| compound | system | functional | remark | result |
|---|---|---|---|---|
| F on N's site with added H near the interface of Si3N4 on the polar faces of GaN | in the GaN, 1.2 Å away from interface 1 with Si3N4, gallium face (0001) | HSE06 | one site in one model; a metastable level; includes a wider rearrangement of the stack; its rebonding leaves an atom further out short of a bond; this method missed its lab check | transition level above valence band of GaN (0/-1) 3.12 eV |
| an N vacancy near the interface of Al2O3 on GaN(0001) | 0.9 Å into the GaN from interface 2, the N face, (000-1), of GaN against Al2O3 | HISS | one site in one model; includes a wider rearrangement of the stack; the defect moves or rebonds away from this site; an unsure charge correction; the same calculation in HSE06 missed its lab check | transition level above valence band of GaN (+3/+1) 1.76 eV |
| O vacancy with 2 N in place of 2 O beside it near the interface of Al2SiO5 on GaN(0001) | GaN(0001)/a-Al2SiO5, Ga face, interface 1, distance 0.8 Å into a-Al2SiO5 | TASK | one site in one model; a metastable level in HSE06; includes a wider rearrangement of the stack; its depth differs with its charge; the same calculation in HSE06 missed its lab check | transition level above valence band of GaN (+1/0) 0.02 eV |
| single aluminum vacancy near the interface of fully strained Al0.5Ga0.5N on (0001)-oriented GaN | d = 3.5 Å into Al0.5Ga0.5N from interface 2, (000-1) N-face of GaN abutting Al0.5Ga0.5N, NN: 4 N | HSE06 | one site in one model; a metastable level; a broken-symmetry spin state; this method missed its lab check | transition level above valence band of GaN (+1/0) 0.56 eV; transition level below conduction band of GaN (+1/0) 2.65 eV; transition level above valence band of Al0.5Ga0.5N (+1/0) 0.97 eV; transition level below conduction band of Al0.5Ga0.5N (+1/0) 3.18 eV |
| H-decorated V_O near the interface between SiO2 and the polar GaN surfaces | GaN(0001)/a-SiO2, Ga face, interface 1, distance 2.5 Å into a-SiO2 | TASK | one site in one model; a metastable level in HSE06; the passivant doesn't stay bonded at the defect; the defect moves or rebonds away from this site; the same calculation in HSE06 missed its lab check | transition level above valence band of GaN (+3/+2) 2.24 eV |
| a Ga vacancy near the interface of HfO2 on GaN(0001) | 6.1 Å into the GaN from interface 1, the Ga face, (0001), of GaN against HfO2, at a site bonded to 4 N | TASK | one site in one model; not converged with the cell's size; an unsure charge correction; the same calculation in HSE06 missed its lab check | transition level above valence band of GaN (-1/-2) 1.14 eV; transition level above valence band of GaN (-2/-3) 1.10 eV |